Calculated properties

Pd4PtZn3 in Pmmm
functional: r2SCAN meta-GGA
mean Bader basin volume (Pd): 16.0 Å³
mean Bader basin volume (Pt): 17.4 Å³
mean Bader basin volume (Zn): 11.2 Å³

Cs(H3PO4)(H2PO4) in P21/c
functional: r²SCAN shifted to the HSE06 gap
onset of direct absorption at 1 per μm: 8.53 eV
calculated onset above band gap: 1.08 eV
onset of direct absorption at 10 per μm: 9.31 eV
direct absorption at 589 nm: 0.00 per μm
efficiency of an ideal solar cell 0.5 μm thick by direct absorption: 0.0 %

Sr5Pb3 in I4/mcm
functional: r2SCAN meta-GGA
nearest neighbours (Pb–Pb): 3.06 Å
nearest neighbours (Sr–Pb): 3.38 Å

Ba2AlGeP in P21/m
functional: r2SCAN meta-GGA
r2SCAN gap without the coupling: 0.37 eV

K3Na(BO3)2 in P-3m1
functional: HSE06 hybrid DFT
calculated least direct gap: 2.05 eV

RbNaGeO3 in Pna21
functional: HSE06 hybrid DFT
calculated least direct gap: 5.02 eV
calculated band gap with spin-orbit coupling: 5.02 eV

Ga2SiTe in I-42d
functional: HSE06 hybrid DFT
calculated band gap: 1.42 eV

Rb4ZnSb2 in R-3m
functional: r²SCAN+rVV10
elastic constant (C11): 22.1 GPa
elastic constant (C12): 8.5 GPa
elastic constant (C13): 6.1 GPa
elastic constant (C33): 33.4 GPa
elastic constant (C44): 2.5 GPa
elastic constant (C14): 0.8 GPa

Cs2NaAlCl6 in Fm-3m
functional: r²SCAN+rVV10
electron effective mass: 0.46 electron masses

Ti5Si in Cmmm
functional: r2SCAN meta-GGA
remark: metallic, and in good metals electrons carry most of the heat
bulk over shear modulus: 2.05
longitudinal sound speed: 6.63 km/s
transverse sound speed: 3.61 km/s
mean sound speed: 4.02 km/s
Debye temperature: 473 K
minimum lattice thermal conductivity: 1.2 W/(m K)

CaYAl3O7 in P21
functional: r2SCAN meta-GGA
distance to the next valence band: 0.00 eV

Mg5Sn6 in Immm
functional: r2SCAN meta-GGA
states at the Fermi level per eV per atom of its element (Sn 5s): 0.068
states at the Fermi level per eV per atom of its element (Sn 5p): 0.44

Cs3LaY2S6 in C2/m
functional: r²SCAN+rVV10
mean Bader basin volume (Cs): 35.9 Å³
mean Bader basin volume (La): 21.3 Å³
mean Bader basin volume (Y): 14.8 Å³
mean Bader basin volume (S): 33.3 Å³

AgNb2Se4 in P3m1
functional: r²SCAN+rVV10
elastic constant (C11): 131 GPa
elastic constant (C12): 30.4 GPa
elastic constant (C13): 26.6 GPa
elastic constant (C33): 91.1 GPa
elastic constant (C44): 10.7 GPa
elastic constant (C14): -0.6 GPa

Ti3NbAl3 in P63/m
functional: r2SCAN meta-GGA
colour CIELAB (L*): 78
colour CIELAB (a*): 3
colour CIELAB (b*): -2
colour CIELAB (C*): 4

V4O3F9 in P1
functional: HSE06 hybrid DFT
calculated band gap: 2.91 eV

C9H7BrN2O in P21/c
functional: r²SCAN+rVV10
quadrupole coupling size (Br): 553 MHz
highest NQR line (Br): 277 MHz

Tl3AgF6 in C2/m
functional: r2SCAN meta-GGA
hole mass (at 4° from the normal to the bc plane): 1.6 m_e
hole mass (at 4° from c): 3.6 m_e
hole mass (along b): 4.0 m_e

K2AgPS4 in P-1
functional: r²SCAN+rVV10
electron mass (at 4° from b): 0.49 m_e
electron mass (at 23° from [111]): 2.9 m_e
electron mass (at 16° from [10−1]): 4.6 m_e

Cu7Al3 in C2/m
functional: r2SCAN meta-GGA
shear modulus: 47.3 GPa
Young's modulus: 128 GPa
Poisson ratio: 0.36
density: 7.13 g/cm³
hydrostatic bulk modulus: 148 GPa
universal anisotropy index: 9.3

CaY5As6 in C2/m
functional: r²SCAN+rVV10
interband ε2 (0.5 eV): 10
interband ε2 (0.75 eV): 12
interband ε2 (1 eV): 10
interband ε2 (1.25 eV): 10
interband ε2 (1.5 eV): 10
interband ε2 (2 eV): 7.6

PaZrI6 in P-31m
functional: r²SCAN+rVV10
formation energy: -1.12 eV per atom

Ca3Si2As4 in P21/c
functional: r2SCAN meta-GGA
elastic constant (C44): 48.0 GPa
elastic constant (C55): 47.3 GPa
elastic constant (C66): 37.9 GPa
elastic constant (C15): -8.8 GPa
elastic constant (C25): 8.8 GPa
elastic constant (C35): -1.3 GPa

C7H7N2O8Pr in P-1
functional: r²SCAN+rVV10
bulk modulus: 30 GPa